Relaxed structures from a DFT study of these cases:
- a 2-atom Bi cluster on Si(111), with one CH3 on each top Si atom
- a single Bi adatom on Si(111), with one CH3 on each top Si atom
- a 3-atom Bi cluster on Si(111), with one CH3 on each top Si atom
- a 4-atom Bi cluster on Si(111), with one CH3 on each top Si atom
- a 5-atom Bi cluster on Si(111), with one CH3 on each top Si atom
- a 6-atom Bi cluster on Si(111), with one CH3 on each top Si atom

They can include metastable forms and reference structures, such as a clean host or a free molecule. Learned potentials proposed many of the starting structures, and made any amorphous part.

A slab (Bi4C9H36Si54), relaxed in PBEsol with the first 27 atoms held:
103
Lattice="11.531 0 0 -5.7655 9.9861 0 0 0 29.4" pbc="T T F"
H 1.919 1.111 2
H 5.762 1.111 2
H 9.606 1.111 2
H -0.003 4.44 2
H 3.841 4.44 2
H 7.684 4.44 2
H -1.925 7.769 2
H 1.919 7.769 2
H 5.762 7.769 2
Si 1.919 1.111 3.496
Si 5.762 1.111 3.496
Si 9.606 1.111 3.496
Si -0.003 4.44 3.496
Si 3.841 4.44 3.496
Si 7.684 4.44 3.496
Si -1.925 7.769 3.496
Si 1.919 7.769 3.496
Si 5.762 7.769 3.496
Si 3.841 0.002 4.28
Si 7.684 0.002 4.28
Si 11.528 0.002 4.28
Si 1.919 3.33 4.28
Si 5.762 3.33 4.28
Si 9.606 3.33 4.28
Si -0.003 6.659 4.28
Si 3.841 6.659 4.28
Si 7.684 6.659 4.28
Si 3.84 0.001 6.626
Si 7.683 0.002 6.625
Si 11.528 0.001 6.625
Si 1.92 3.331 6.624
Si 5.761 3.331 6.624
Si 9.606 3.331 6.625
Si -0.003 6.659 6.626
Si 3.84 6.658 6.624
Si 7.684 6.659 6.626
Si -0.002 2.221 7.402
Si 3.84 2.22 7.407
Si 7.683 2.222 7.402
Si -1.925 5.549 7.407
Si 1.918 5.55 7.407
Si 5.763 5.55 7.407
Si -3.847 8.878 7.407
Si -0.003 8.878 7.407
Si 3.84 8.876 7.402
Si -0.001 2.222 9.747
Si 7.682 2.222 9.747
Si 3.841 8.876 9.747
Si 3.841 2.22 9.755
Si -1.925 5.55 9.755
Si 1.918 5.55 9.755
Si 5.763 5.55 9.755
Si -3.846 8.878 9.755
Si -0.003 8.878 9.755
Si 1.917 1.111 10.542
Si 5.764 1.111 10.541
Si 9.606 1.111 10.521
Si -0.004 4.438 10.541
Si 3.841 4.44 10.541
Si 7.685 4.438 10.542
Si -1.925 7.768 10.543
Si 1.92 7.77 10.542
Si 5.762 7.77 10.541
C 1.916 1.115 12.448
C 5.77 1.117 12.448
C 9.605 1.111 12.422
C -0.002 4.429 12.448
C 3.839 4.44 12.447
C 7.681 4.437 12.448
C -1.926 7.768 12.448
C 1.921 7.768 12.448
C 5.752 7.773 12.448
H 2.564 0.316 12.843
H 6.426 0.327 12.844
H 10.278 0.335 12.821
H 4.756 0.95 12.845
H 8.596 0.917 12.819
H 0.9 0.954 12.844
H 2.286 2.076 12.837
H 6.132 2.084 12.832
H 9.941 2.083 12.82
H 0.644 3.624 12.832
H 4.49 3.643 12.84
H 8.328 3.638 12.846
H -1.018 4.266 12.843
H 2.822 4.274 12.837
H 6.662 4.276 12.836
H 0.369 5.386 12.847
H 4.203 5.402 12.839
H 8.047 5.398 12.843
H -1.273 6.973 12.841
H 2.571 6.968 12.837
H 6.398 6.975 12.847
H -2.941 7.599 12.839
H 0.906 7.604 12.841
H 4.731 7.61 12.831
H -1.564 8.731 12.841
H 2.288 8.729 12.845
H 6.113 8.735 12.844
Bi 8.108 1.923 16.147
Bi -0.455 2.02 16.133
Bi 3.911 9.387 16.145
Bi 9.631 1.119 18.572

A slab (Bi4C9H36Si54), relaxed in rev-vdW-DF2 with the first 27 atoms held:
103
Lattice="11.531 0 0 -5.7655 9.9861 0 0 0 29.4" pbc="T T F"
H 1.919 1.111 2
H 5.762 1.111 2
H 9.606 1.111 2
H -0.003 4.44 2
H 3.841 4.44 2
H 7.684 4.44 2
H -1.925 7.769 2
H 1.919 7.769 2
H 5.762 7.769 2
Si 1.919 1.111 3.496
Si 5.762 1.111 3.496
Si 9.606 1.111 3.496
Si -0.003 4.44 3.496
Si 3.841 4.44 3.496
Si 7.684 4.44 3.496
Si -1.925 7.769 3.496
Si 1.919 7.769 3.496
Si 5.762 7.769 3.496
Si 3.841 0.002 4.28
Si 7.684 0.002 4.28
Si 11.528 0.002 4.28
Si 1.919 3.33 4.28
Si 5.762 3.33 4.28
Si 9.606 3.33 4.28
Si -0.003 6.659 4.28
Si 3.841 6.659 4.28
Si 7.684 6.659 4.28
Si 3.841 0.002 6.637
Si 7.683 0.002 6.636
Si 11.528 0.001 6.636
Si 1.921 3.331 6.635
Si 5.76 3.331 6.635
Si 9.606 3.331 6.636
Si -0.003 6.659 6.637
Si 3.84 6.657 6.635
Si 7.684 6.659 6.637
Si 0 2.222 7.423
Si 3.841 2.221 7.431
Si 7.681 2.223 7.423
Si -1.925 5.55 7.43
Si 1.919 5.549 7.431
Si 5.762 5.549 7.431
Si -3.847 8.878 7.43
Si -0.003 8.878 7.43
Si 3.84 8.875 7.423
Si 0 2.223 9.777
Si 3.841 2.22 9.789
Si 7.681 2.223 9.777
Si -1.925 5.55 9.788
Si 1.918 5.55 9.789
Si 5.763 5.55 9.789
Si -3.846 8.878 9.788
Si -0.003 8.878 9.788
Si 3.841 8.874 9.777
Si 9.606 1.111 10.549
Si 1.917 1.111 10.582
Si 5.764 1.111 10.581
Si -0.004 4.438 10.581
Si 3.841 4.44 10.584
Si 7.685 4.438 10.582
Si -1.925 7.768 10.584
Si 1.92 7.77 10.582
Si 5.762 7.77 10.581
C 1.913 1.112 12.498
C 5.771 1.116 12.498
C 9.605 1.111 12.456
C -0.004 4.429 12.498
C 3.839 4.44 12.501
C 7.684 4.434 12.499
C -1.925 7.768 12.5
C 1.922 7.772 12.499
C 5.753 7.774 12.498
H 2.547 0.307 12.895
H 6.415 0.318 12.895
H 10.268 0.33 12.855
H 8.597 0.929 12.853
H 0.896 0.965 12.891
H 4.757 0.963 12.897
H 2.292 2.067 12.892
H 6.145 2.075 12.884
H 9.951 2.076 12.854
H 0.63 3.617 12.884
H 4.477 3.636 12.895
H 8.32 3.628 12.893
H -1.019 4.281 12.894
H 2.823 4.288 12.893
H 6.668 4.286 12.89
H 0.38 5.378 12.898
H 4.215 5.395 12.895
H 8.064 5.387 12.895
H -1.285 6.965 12.894
H 2.559 6.967 12.892
H 6.386 6.969 12.898
H -2.941 7.614 12.893
H 0.907 7.623 12.894
H 4.733 7.626 12.883
H -1.551 8.723 12.895
H 2.3 8.727 12.892
H 6.127 8.729 12.895
Bi -0.442 2.028 16.14
Bi 3.908 9.369 16.15
Bi 8.091 1.931 16.152
Bi 9.628 1.118 18.6

A slab (Bi5C9H36Si54, net moment 0.8 μB), relaxed in r2SCAN+rVV10 with the first 27 atoms held:
104
Lattice="11.531 0 0 -5.7655 9.9861 0 0 0 29.4" pbc="T T F"
H 1.919 1.111 2
H 5.762 1.111 2
H 9.606 1.111 2
H -0.003 4.44 2
H 3.841 4.44 2
H 7.684 4.44 2
H -1.925 7.769 2
H 1.919 7.769 2
H 5.762 7.769 2
Si 1.919 1.111 3.496
Si 5.762 1.111 3.496
Si 9.606 1.111 3.496
Si -0.003 4.44 3.496
Si 3.841 4.44 3.496
Si 7.684 4.44 3.496
Si -1.925 7.769 3.496
Si 1.919 7.769 3.496
Si 5.762 7.769 3.496
Si 3.841 0.002 4.28
Si 7.684 0.002 4.28
Si 11.528 0.002 4.28
Si 1.919 3.33 4.28
Si 5.762 3.33 4.28
Si 9.606 3.33 4.28
Si -0.003 6.659 4.28
Si 3.841 6.659 4.28
Si 7.684 6.659 4.28
Si 3.841 0 6.626
Si 7.685 0.001 6.627
Si 11.529 0.001 6.627
Si 1.92 3.329 6.626
Si 5.764 3.329 6.627
Si 9.607 3.329 6.627
Si -3.845 6.659 6.627
Si -0.002 6.658 6.626
Si 3.842 6.658 6.627
Si -0.003 2.22 7.414
Si 3.842 2.219 7.411
Si 7.686 2.22 7.413
Si -1.924 5.549 7.414
Si 1.919 5.548 7.41
Si 5.764 5.549 7.411
Si -3.845 8.877 7.415
Si -0.003 8.876 7.412
Si 3.841 8.878 7.413
Si -0.002 2.219 9.762
Si 3.843 2.219 9.757
Si 7.687 2.219 9.761
Si -1.923 5.549 9.762
Si 1.922 5.548 9.756
Si 5.766 5.549 9.758
Si -3.845 8.877 9.764
Si -0.003 8.875 9.759
Si 3.842 8.878 9.761
Si 5.764 1.108 10.548
Si 0 4.439 10.55
Si 3.843 4.438 10.544
Si 1.919 7.767 10.548
Si 1.921 1.111 10.551
Si 9.607 1.11 10.557
Si 7.686 4.438 10.552
Si -1.923 7.767 10.558
Si 5.763 7.767 10.552
C 5.764 1.109 12.45
C 3.843 4.437 12.442
C 1.924 1.117 12.456
C 9.607 1.11 12.462
C 0.007 4.439 12.454
C 7.681 4.438 12.455
C -1.924 7.767 12.463
C 1.921 7.761 12.45
C 5.762 7.762 12.455
H 6.372 0.293 12.847
H 4.754 0.998 12.847
H 6.167 2.045 12.841
H 2.335 2.054 12.84
H 0.613 3.617 12.841
H 4.456 3.627 12.842
H 2.834 4.31 12.84
H 6.667 4.327 12.843
H 0.424 5.37 12.845
H 4.233 5.374 12.844
H 2.521 6.935 12.838
H 6.366 6.938 12.842
H 4.751 7.642 12.849
H 0.911 7.651 12.848
H 2.337 8.689 12.848
H 2.532 0.301 12.851
H 10.207 0.287 12.854
H 0.914 1.006 12.854
H 8.594 1.002 12.855
H 10.02 2.041 12.854
H 8.28 3.615 12.852
H -1.002 4.329 12.855
H 8.089 5.37 12.852
H -1.319 6.946 12.855
H -2.936 7.653 12.855
H -1.515 8.7 12.855
H 6.17 8.692 12.855
Bi 3.272 2.125 16.146
Bi 5.967 2.983 16.122
Bi 5.969 5.868 16.126
Bi 1.556 4.52 16.177
Bi 3.234 6.794 16.167

A slab (Bi5C9H36Si54, net moment 0.8 μB), relaxed in r2SCAN+rVV10 with the first 27 atoms held:
104
Lattice="11.531 0 0 -5.7655 9.9861 0 0 0 29.4" pbc="T T F"
H 1.919 1.111 2
H 5.762 1.111 2
H 9.606 1.111 2
H -0.003 4.44 2
H 3.841 4.44 2
H 7.684 4.44 2
H -1.925 7.769 2
H 1.919 7.769 2
H 5.762 7.769 2
Si 1.919 1.111 3.496
Si 5.762 1.111 3.496
Si 9.606 1.111 3.496
Si -0.003 4.44 3.496
Si 3.841 4.44 3.496
Si 7.684 4.44 3.496
Si -1.925 7.769 3.496
Si 1.919 7.769 3.496
Si 5.762 7.769 3.496
Si 3.841 0.002 4.28
Si 7.684 0.002 4.28
Si 11.528 0.002 4.28
Si 1.919 3.33 4.28
Si 5.762 3.33 4.28
Si 9.606 3.33 4.28
Si -0.003 6.659 4.28
Si 3.841 6.659 4.28
Si 7.684 6.659 4.28
Si 3.841 -0.001 6.627
Si 7.685 0.001 6.628
Si 11.529 0 6.627
Si 1.919 3.329 6.627
Si 5.763 3.329 6.627
Si 9.607 3.33 6.627
Si -0.003 6.658 6.626
Si 3.841 6.659 6.627
Si 7.684 6.659 6.626
Si -0.003 2.219 7.414
Si 3.841 2.219 7.412
Si 7.686 2.22 7.415
Si 1.919 5.549 7.412
Si 5.763 5.549 7.414
Si -1.926 5.55 7.414
Si -3.846 8.877 7.418
Si -0.002 8.876 7.415
Si 3.841 8.877 7.417
Si -0.003 2.219 9.761
Si 3.843 2.217 9.757
Si 7.688 2.22 9.762
Si 1.919 5.548 9.758
Si 5.762 5.548 9.76
Si -1.927 5.551 9.762
Si -3.846 8.875 9.767
Si 0 8.875 9.763
Si 3.842 8.877 9.766
Si 5.766 1.109 10.55
Si -0.005 4.44 10.547
Si 3.839 4.436 10.546
Si 1.921 1.11 10.554
Si 9.608 1.11 10.56
Si 7.683 4.439 10.556
Si -1.923 7.768 10.562
Si 1.921 7.765 10.558
Si 5.763 7.765 10.56
C -0.008 4.438 12.448
C 3.839 4.436 12.444
C 1.923 1.118 12.459
C 5.761 1.108 12.452
C 9.608 1.11 12.465
C 7.676 4.438 12.46
C -1.926 7.769 12.466
C 1.92 7.759 12.462
C 5.758 7.759 12.465
H 6.361 0.287 12.849
H 4.747 0.999 12.84
H 6.164 2.042 12.85
H 2.332 2.057 12.84
H 0.607 3.624 12.839
H 4.448 3.625 12.846
H -1.017 4.315 12.844
H 2.831 4.323 12.85
H 6.66 4.335 12.845
H 0.397 5.37 12.845
H 4.243 5.372 12.835
H 2.53 0.302 12.855
H 10.21 0.287 12.854
H 0.911 1.007 12.855
H 8.596 1 12.858
H 10.02 2.041 12.857
H 8.268 3.611 12.855
H 8.091 5.366 12.857
H 2.518 6.932 12.85
H 6.355 6.934 12.857
H -1.32 6.952 12.861
H 0.908 7.648 12.855
H 4.743 7.649 12.851
H -2.939 7.654 12.856
H -1.522 8.705 12.857
H 2.334 8.687 12.861
H 6.168 8.689 12.865
Bi 3.954 1.666 16.086
Bi 1.312 2.97 16.086
Bi 1.723 5.769 16.138
Bi 5.928 3.688 16.172
Bi 4.569 6.236 16.198

A slab (Bi5C9H36Si54, net moment 1 μB), relaxed in r2SCAN+rVV10 with the first 27 atoms held:
104
Lattice="11.531 0 0 -5.7655 9.9861 0 0 0 29.4" pbc="T T F"
H 1.919 1.111 2
H 5.762 1.111 2
H 9.606 1.111 2
H -0.003 4.44 2
H 3.841 4.44 2
H 7.684 4.44 2
H -1.925 7.769 2
H 1.919 7.769 2
H 5.762 7.769 2
Si 1.919 1.111 3.496
Si 5.762 1.111 3.496
Si 9.606 1.111 3.496
Si -0.003 4.44 3.496
Si 3.841 4.44 3.496
Si 7.684 4.44 3.496
Si -1.925 7.769 3.496
Si 1.919 7.769 3.496
Si 5.762 7.769 3.496
Si 3.841 0.002 4.28
Si 7.684 0.002 4.28
Si 11.528 0.002 4.28
Si 1.919 3.33 4.28
Si 5.762 3.33 4.28
Si 9.606 3.33 4.28
Si -0.003 6.659 4.28
Si 3.841 6.659 4.28
Si 7.684 6.659 4.28
Si 3.841 0.001 6.627
Si 7.686 0.001 6.625
Si 11.527 0.003 6.627
Si 1.919 3.329 6.628
Si 5.763 3.329 6.628
Si 9.608 3.328 6.626
Si -0.002 6.657 6.627
Si 3.841 6.658 6.628
Si 7.684 6.658 6.627
Si -0.002 2.22 7.415
Si 3.841 2.22 7.412
Si 7.686 2.219 7.408
Si -1.924 5.546 7.405
Si 1.919 5.548 7.412
Si 5.763 5.548 7.411
Si -3.848 8.879 7.405
Si -0.001 8.878 7.404
Si 3.842 8.877 7.409
Si 0 2.22 9.766
Si 3.839 2.221 9.761
Si 7.687 2.219 9.756
Si -1.922 5.544 9.752
Si 1.921 5.547 9.761
Si 5.764 5.548 9.76
Si -3.847 8.879 9.752
Si 0.001 8.878 9.751
Si 3.844 8.878 9.758
Si 5.764 1.111 10.54
Si 7.687 4.437 10.543
Si -1.923 7.766 10.523
Si 1.922 7.768 10.542
Si 5.766 7.768 10.545
Si 1.921 1.107 10.554
Si 9.608 1.11 10.55
Si -0.002 4.44 10.554
Si 3.843 4.439 10.552
C 5.771 1.102 12.447
C 7.69 4.434 12.449
C -1.929 7.771 12.421
C 1.915 7.766 12.449
C 1.921 1.101 12.462
C 9.606 1.108 12.458
C -0.011 4.449 12.462
C 3.842 4.437 12.459
C 5.767 7.769 12.451
H 6.393 0.286 12.82
H 10.207 0.284 12.848
H 4.763 0.965 12.845
H 8.592 0.998 12.848
H 6.169 2.037 12.847
H 10.017 2.04 12.85
H 4.443 3.613 12.849
H 8.301 3.618 12.841
H 2.828 4.326 12.847
H 6.679 4.317 12.843
H -1.029 4.352 12.846
H 8.093 5.371 12.839
H -1.293 6.983 12.83
H 2.523 6.95 12.846
H 6.376 6.951 12.842
H -2.937 7.615 12.813
H 0.899 7.64 12.83
H 4.756 7.653 12.846
H -1.569 8.724 12.814
H 2.311 8.703 12.845
H 6.177 8.702 12.843
H 2.521 0.277 12.853
H 0.906 0.991 12.85
H 2.332 2.033 12.857
H 0.581 3.623 12.862
H 0.404 5.38 12.852
H 4.253 5.368 12.852
Bi -0.012 8.925 15.722
Bi -3.714 6.688 15.849
Bi -0.841 6.118 16.475
Bi -2.885 9.5 16.463
Bi -0.921 8.386 18.485

A slab (Bi5C9H36Si54, net moment 1 μB), relaxed in r2SCAN+rVV10 with the first 27 atoms held:
104
Lattice="11.531 0 0 -5.7655 9.9861 0 0 0 29.4" pbc="T T F"
H 1.919 1.111 2
H 5.762 1.111 2
H 9.606 1.111 2
H -0.003 4.44 2
H 3.841 4.44 2
H 7.684 4.44 2
H -1.925 7.769 2
H 1.919 7.769 2
H 5.762 7.769 2
Si 1.919 1.111 3.496
Si 5.762 1.111 3.496
Si 9.606 1.111 3.496
Si -0.003 4.44 3.496
Si 3.841 4.44 3.496
Si 7.684 4.44 3.496
Si -1.925 7.769 3.496
Si 1.919 7.769 3.496
Si 5.762 7.769 3.496
Si 3.841 0.002 4.28
Si 7.684 0.002 4.28
Si 11.528 0.002 4.28
Si 1.919 3.33 4.28
Si 5.762 3.33 4.28
Si 9.606 3.33 4.28
Si -0.003 6.659 4.28
Si 3.841 6.659 4.28
Si 7.684 6.659 4.28
Si 3.838 0.005 6.627
Si 7.683 0.003 6.627
Si 11.528 0.003 6.626
Si 1.918 3.329 6.627
Si 5.761 3.33 6.629
Si 9.604 3.33 6.628
Si -0.005 6.66 6.627
Si 3.84 6.66 6.627
Si 7.682 6.66 6.628
Si -0.004 2.221 7.412
Si 3.84 2.222 7.417
Si 7.683 2.221 7.414
Si 1.918 5.548 7.406
Si 5.761 5.549 7.412
Si -1.927 5.55 7.41
Si -3.847 8.88 7.411
Si -0.006 8.881 7.406
Si 3.841 8.88 7.407
Si -0.003 2.22 9.761
Si 3.84 2.224 9.769
Si 7.683 2.222 9.764
Si 5.761 5.549 9.761
Si -1.926 5.551 9.758
Si 1.919 5.551 9.752
Si -3.847 8.881 9.76
Si -0.007 8.884 9.752
Si 3.843 8.881 9.753
Si -0.003 4.44 10.541
Si -1.924 7.771 10.545
Si 1.917 7.773 10.525
Si 5.763 7.769 10.542
Si 1.918 1.113 10.555
Si 5.763 1.113 10.556
Si 9.606 1.111 10.551
Si 3.838 4.446 10.555
Si 7.684 4.442 10.552
C -0.012 4.449 12.448
C 1.912 7.765 12.425
C 5.765 7.772 12.448
C 1.915 1.115 12.461
C 5.766 1.104 12.464
C 9.599 1.107 12.458
C 7.681 4.446 12.459
C 3.827 4.461 12.464
C -1.913 7.775 12.452
H 8.992 0.285 12.845
H 9.19 2.041 12.849
H 1.515 2.053 12.849
H -0.613 3.629 12.845
H 7.064 3.634 12.85
H -0.436 5.385 12.818
H 3.424 5.403 12.842
H 7.283 5.386 12.846
H 1.307 6.942 12.812
H 5.151 6.96 12.842
H 2.922 7.646 12.822
H -0.893 7.675 12.83
H 6.775 7.654 12.843
H -2.325 8.706 12.846
H 1.507 8.694 12.832
H 5.361 8.71 12.835
H 1.302 0.301 12.854
H 5.168 0.279 12.854
H 2.926 0.994 12.854
H 6.78 0.993 12.852
H 10.608 0.99 12.856
H 5.354 2.034 12.86
H 3.212 3.651 12.861
H 4.837 4.344 12.864
H 8.691 4.32 12.853
H 0.997 4.357 12.855
H -2.505 6.949 12.852
Bi -0.033 6.517 15.799
Bi 3.756 8.616 15.86
Bi 2.852 5.795 16.324
Bi 0.953 9.218 16.727
Bi 1.035 6.79 18.541

A slab (Bi5C9H36Si54, net moment 0.7 μB), relaxed in PBEsol with the first 27 atoms held:
104
Lattice="11.531 0 0 -5.7655 9.9861 0 0 0 29.4" pbc="T T F"
H 1.919 1.111 2
H 5.762 1.111 2
H 9.606 1.111 2
H -0.003 4.44 2
H 3.841 4.44 2
H 7.684 4.44 2
H -1.925 7.769 2
H 1.919 7.769 2
H 5.762 7.769 2
Si 1.919 1.111 3.496
Si 5.762 1.111 3.496
Si 9.606 1.111 3.496
Si -0.003 4.44 3.496
Si 3.841 4.44 3.496
Si 7.684 4.44 3.496
Si -1.925 7.769 3.496
Si 1.919 7.769 3.496
Si 5.762 7.769 3.496
Si 3.841 0.002 4.28
Si 7.684 0.002 4.28
Si 11.528 0.002 4.28
Si 1.919 3.33 4.28
Si 5.762 3.33 4.28
Si 9.606 3.33 4.28
Si -0.003 6.659 4.28
Si 3.841 6.659 4.28
Si 7.684 6.659 4.28
Si 3.84 0.002 6.624
Si 7.684 0.002 6.624
Si 11.528 0.002 6.625
Si 1.919 3.33 6.624
Si 5.762 3.331 6.624
Si 9.606 3.33 6.625
Si -0.003 6.659 6.624
Si 3.841 6.659 6.624
Si 7.684 6.659 6.624
Si -0.003 2.221 7.411
Si 3.84 2.22 7.411
Si 7.684 2.221 7.411
Si -1.925 5.55 7.411
Si 1.919 5.55 7.41
Si 5.763 5.55 7.411
Si -3.847 8.879 7.412
Si -0.004 8.878 7.41
Si 3.841 8.879 7.411
Si -0.004 2.221 9.757
Si 3.841 2.222 9.755
Si 7.683 2.221 9.756
Si -1.926 5.549 9.757
Si 1.92 5.549 9.754
Si 5.761 5.549 9.756
Si -3.848 8.879 9.758
Si -0.004 8.878 9.754
Si 3.84 8.879 9.756
Si 5.761 1.11 10.549
Si -0.002 4.441 10.55
Si 1.918 7.768 10.548
Si 1.919 1.113 10.551
Si 9.605 1.112 10.551
Si 3.841 4.44 10.553
Si 7.683 4.44 10.551
Si -1.926 7.769 10.551
Si 5.761 7.768 10.551
C 5.763 1.109 12.448
C 3.839 4.44 12.448
C 1.916 7.768 12.449
C 1.921 1.115 12.453
C 9.605 1.113 12.453
C 0.002 4.441 12.452
C 7.681 4.439 12.452
C -1.925 7.768 12.453
C 5.76 7.767 12.452
H 2.562 0.312 12.849
H 6.406 0.307 12.844
H 10.242 0.305 12.847
H 4.748 0.958 12.85
H 8.588 0.966 12.848
H 2.3 2.072 12.849
H 6.133 2.066 12.849
H 9.987 2.068 12.846
H 0.644 3.636 12.845
H 8.319 3.634 12.85
H 0.387 5.395 12.848
H 8.058 5.396 12.849
H -1.282 6.965 12.846
H 6.4 6.961 12.848
H -2.941 7.613 12.848
H 0.899 7.621 12.845
H -1.551 8.726 12.847
H 2.298 8.722 12.845
H 0.905 0.964 12.85
H 4.485 3.646 12.856
H -1.013 4.292 12.852
H 2.826 4.278 12.851
H 6.665 4.289 12.851
H 4.199 5.398 12.856
H 2.55 6.961 12.85
H 4.745 7.608 12.852
H 6.136 8.722 12.85
Bi 3.287 2.133 16.212
Bi 5.979 2.982 16.175
Bi 1.588 4.495 16.245
Bi 5.98 5.855 16.164
Bi 3.255 6.772 16.228

A slab (Bi5C9H36Si54, net moment 0.7 μB), relaxed in rev-vdW-DF2 with the first 27 atoms held:
104
Lattice="11.531 0 0 -5.7655 9.9861 0 0 0 29.4" pbc="T T F"
H 1.919 1.111 2
H 5.762 1.111 2
H 9.606 1.111 2
H -0.003 4.44 2
H 3.841 4.44 2
H 7.684 4.44 2
H -1.925 7.769 2
H 1.919 7.769 2
H 5.762 7.769 2
Si 1.919 1.111 3.496
Si 5.762 1.111 3.496
Si 9.606 1.111 3.496
Si -0.003 4.44 3.496
Si 3.841 4.44 3.496
Si 7.684 4.44 3.496
Si -1.925 7.769 3.496
Si 1.919 7.769 3.496
Si 5.762 7.769 3.496
Si 3.841 0.002 4.28
Si 7.684 0.002 4.28
Si 11.528 0.002 4.28
Si 1.919 3.33 4.28
Si 5.762 3.33 4.28
Si 9.606 3.33 4.28
Si -0.003 6.659 4.28
Si 3.841 6.659 4.28
Si 7.684 6.659 4.28
Si 3.84 0.002 6.635
Si 7.683 0.002 6.636
Si 11.528 0.002 6.636
Si 1.918 3.33 6.635
Si 5.762 3.33 6.636
Si 9.606 3.331 6.636
Si -0.004 6.659 6.634
Si 3.84 6.66 6.635
Si 7.684 6.66 6.635
Si -0.004 2.221 7.434
Si 3.84 2.22 7.432
Si 7.684 2.221 7.434
Si 1.918 5.55 7.431
Si -1.925 5.55 7.434
Si 5.763 5.55 7.432
Si -3.847 8.878 7.435
Si -0.005 8.877 7.432
Si 3.84 8.879 7.434
Si -0.005 2.221 9.79
Si 3.84 2.221 9.786
Si 7.684 2.22 9.789
Si 1.919 5.549 9.785
Si 5.762 5.55 9.786
Si -1.926 5.55 9.79
Si -3.848 8.879 9.791
Si -0.006 8.877 9.786
Si 3.839 8.88 9.789
Si 1.918 1.113 10.588
Si 5.761 1.109 10.584
Si 9.604 1.111 10.594
Si -0.003 4.441 10.586
Si 3.841 4.44 10.585
Si 7.683 4.44 10.588
Si -1.926 7.769 10.594
Si 1.916 7.768 10.585
Si 5.76 7.769 10.587
C 1.92 1.117 12.5
C 5.762 1.109 12.494
C 9.605 1.112 12.508
C 0.002 4.441 12.498
C 3.84 4.439 12.49
C 7.679 4.44 12.499
C -1.926 7.768 12.508
C 1.917 7.766 12.495
C 5.759 7.766 12.499
H 2.55 0.309 12.898
H 6.393 0.302 12.893
H 10.229 0.298 12.903
H 0.905 0.981 12.901
H 4.747 0.971 12.895
H 8.588 0.979 12.904
H 2.311 2.068 12.892
H 6.143 2.061 12.891
H 9.997 2.06 12.902
H 0.631 3.629 12.891
H 4.476 3.639 12.895
H 8.303 3.627 12.899
H -1.013 4.305 12.901
H 2.827 4.289 12.892
H 6.662 4.303 12.893
H 0.397 5.388 12.894
H 4.211 5.392 12.896
H 8.066 5.388 12.897
H -1.297 6.958 12.902
H 2.541 6.951 12.891
H 6.388 6.953 12.893
H -2.942 7.628 12.904
H 0.902 7.63 12.894
H 4.744 7.62 12.897
H -1.539 8.719 12.903
H 2.311 8.712 12.894
H 6.147 8.713 12.9
Bi 3.31 2.114 16.294
Bi 6.027 2.972 16.259
Bi 1.588 4.511 16.325
Bi 6.03 5.879 16.257
Bi 3.273 6.808 16.306

A slab (Bi5C9H36Si54, net moment 1 μB), relaxed in PBEsol with the first 27 atoms held:
104
Lattice="11.531 0 0 -5.7655 9.9861 0 0 0 29.4" pbc="T T F"
H 1.919 1.111 2
H 5.762 1.111 2
H 9.606 1.111 2
H -0.003 4.44 2
H 3.841 4.44 2
H 7.684 4.44 2
H -1.925 7.769 2
H 1.919 7.769 2
H 5.762 7.769 2
Si 1.919 1.111 3.496
Si 5.762 1.111 3.496
Si 9.606 1.111 3.496
Si -0.003 4.44 3.496
Si 3.841 4.44 3.496
Si 7.684 4.44 3.496
Si -1.925 7.769 3.496
Si 1.919 7.769 3.496
Si 5.762 7.769 3.496
Si 3.841 0.002 4.28
Si 7.684 0.002 4.28
Si 11.528 0.002 4.28
Si 1.919 3.33 4.28
Si 5.762 3.33 4.28
Si 9.606 3.33 4.28
Si -0.003 6.659 4.28
Si 3.841 6.659 4.28
Si 7.684 6.659 4.28
Si 3.84 0.002 6.625
Si 7.685 0.002 6.624
Si 11.527 0.003 6.625
Si 1.919 3.33 6.625
Si 5.762 3.33 6.625
Si 9.607 3.33 6.625
Si -0.003 6.659 6.625
Si 3.841 6.659 6.625
Si 7.684 6.659 6.625
Si -0.002 2.221 7.408
Si 3.84 2.221 7.407
Si 7.684 2.221 7.405
Si -1.925 5.548 7.404
Si 1.919 5.549 7.406
Si 5.763 5.549 7.407
Si -3.848 8.879 7.404
Si -0.002 8.878 7.403
Si 3.841 8.878 7.405
Si -1.924 5.548 9.75
Si -3.847 8.879 9.749
Si -0.003 8.878 9.748
Si -0.001 2.221 9.757
Si 3.839 2.222 9.755
Si 7.685 2.222 9.752
Si 1.919 5.549 9.754
Si 5.763 5.55 9.754
Si 3.842 8.879 9.753
Si 1.92 1.109 10.545
Si 5.762 1.111 10.536
Si 9.607 1.112 10.541
Si -0.003 4.442 10.544
Si 3.841 4.441 10.542
Si 7.685 4.44 10.541
Si -1.925 7.768 10.53
Si 1.919 7.769 10.538
Si 5.764 7.769 10.541
C 5.768 1.103 12.443
C 9.606 1.111 12.447
C 3.84 4.44 12.448
C 7.685 4.432 12.447
C -1.926 7.77 12.431
C 1.917 7.77 12.445
C 5.764 7.774 12.447
C 1.919 1.108 12.452
C -0.01 4.447 12.451
H 2.558 0.301 12.848
H 6.427 0.304 12.821
H 10.246 0.305 12.838
H 4.757 0.928 12.842
H 0.9 0.957 12.841
H 8.588 0.96 12.839
H 2.296 2.065 12.845
H 6.133 2.063 12.842
H 9.984 2.068 12.839
H 0.622 3.638 12.849
H 4.478 3.633 12.84
H 8.331 3.63 12.836
H -1.032 4.304 12.837
H 2.821 4.289 12.839
H 6.668 4.272 12.838
H 0.37 5.403 12.844
H 4.219 5.396 12.843
H 8.053 5.391 12.849
H -1.254 6.996 12.835
H 2.563 6.972 12.841
H 6.411 6.975 12.844
H -2.935 7.575 12.832
H 0.898 7.607 12.835
H 4.747 7.617 12.84
H -1.594 8.743 12.828
H 2.284 8.733 12.836
H 6.138 8.734 12.836
Bi -0.032 8.921 15.817
Bi -3.718 6.698 15.938
Bi -0.866 6.125 16.584
Bi -2.897 9.492 16.57
Bi -0.93 8.39 18.58
